First-principles data

amorphous SiO2 with a monoclinic HfO2(001) overlayer, Hf atom (bonded to 6 O at 1.90 to 2.64 Å; 2.5 Å from the defect's centre; 0.8 Å into the monoclinic HfO2 from the interface) at an O vacancy (charge +1; spin moment 1 μB; 2.6 Å into the monoclinic HfO2 from the interface) in a stack | PBEsol ΔSCF on HSE06 geometries (remark: atoms' shifts narrowly missed their lab check; one small model of the interface; includes a move of the unpaired electrons, which photoemission may not show; the frozen core made Hf's shifts 21% too large in test molecules) | core-hole screening contribution to the Hf 4f binding energy shift, referenced to the average over interior sites of defect-free m-HfO2: 0.01 eV